DFT results

HISS gives wolframite-type InVO4 (P2/c) a calculated widest gap near the Fermi level of 3.889 eV and a calculated gap between filled and empty levels of 3.889 eV.

DD-RSH-CAM gives the S<sub>F</sub> defect (site 3 of 3) in GaSrF<sub>5</sub> (C2/c, No. 15) (1/20 substitution) (remark: doubtful) a calculated widest gap near the Fermi level of 5.983 eV.